DFT results

HSE06 predicts that the (001) face of Cr2 Fe1 S4 (C2/m, no. 12) (t_film = 15.3 Å) has a density of states within about 0.2 eV of the Fermi level of 0.123 states/eV per atom, a spin polarisation near the Fermi level of 67.15 % and a largest spin moment on one atom of 3.337 μB.

r2SCAN predicts that the (11-20) face of Ga1 Hf4 In1 N2 (P-6m2, no. 187) (t_film = 6.4 Å) has a density of states within about 0.2 eV of the Fermi level of 0.438 states/eV per atom.

PBEsol predicts that the (100) face of Cu1 Eu1 O1 Se1 (P4/nmm, no. 129) (t_film = 5.9 Å) has a density of states within about 0.2 eV of the Fermi level of 1.546 states/eV per atom, a spin polarisation near the Fermi level of 86.56 % and a largest spin moment on one atom of 6.220 μB.

PBEsol predicts that Ag2 Dy1 In1 (Fm-3m, no. 225) has a density of states within about 0.2 eV of the Fermi level of 2.396 states/eV per atom, a mean Fermi velocity of 1.231 10⁵ m/s, a spin polarisation near the Fermi level of -82.95 % and a largest spin moment on one atom of 4.706 μB.

BEEF-vdW gives the (100) surface of TaMoSi (Pnma) (13.6 Å film) a density of states within about 0.2 eV of the Fermi level of 0.736 states/eV per atom.

PBEsol predicts that a (110) film of PtNiAl2 (about 8 Å thick) (remark: doubtful) has a density of states within about 0.2 eV of the Fermi level of 0.467 states/eV per atom.

r2SCAN+SOC gives the (10-10) face of Re1 Si1 Ta1 (P-62m, no. 189) (t_film = 5.9 Å) a density of states within about 0.2 eV of the Fermi level of 0.718 states/eV per atom.

r2SCAN+rVV10 predicts that Ru1 Ta1 Ti1 W1 (P4mm, no. 99) has a density of states within about 0.2 eV of the Fermi level of 0.562 states/eV per atom and a mean Fermi velocity of 4.729 10⁵ m/s.

HSEsol predicts that the (110) face of Co1 Ti4 Zn3 (P4/mmm, no. 123) (t_film = 8.5 Å) has a density of states within about 0.2 eV of the Fermi level of 0.337 states/eV per atom, a spin polarisation near the Fermi level of -20.94 % and a largest spin moment on one atom of 1.887 μB.

vdW-DF3-opt1 gives the (110) face of Mg1 Pd1 Rh1 Sc1 (F-43m, no. 216) (t_film = 6.7 Å) a density of states within about 0.2 eV of the Fermi level of 0.507 states/eV per atom.

r2SCAN+SOC predicts that the (010) surface of PuCoC2 (Amm2) (4.5 Å film) (remark: doubtful) has a density of states within about 0.2 eV of the Fermi level of 0.748 states/eV per atom, a largest spin moment on one atom of 4.921 μB and a largest orbital moment on one atom, in size of 1.449 μB.

r2SCAN gives Mn1 Ni3 (P63/mmc, no. 194) a density of states within about 0.2 eV of the Fermi level of 0.654 states/eV per atom, a spin polarisation near the Fermi level of -50.98 % and a largest spin moment on one atom of 3.678 μB. Experimentally, Mn1 Ni3 (Pm-3m) has an ordered moment of 3.18 μB (for Mn, ordered alloy, average Mn moment).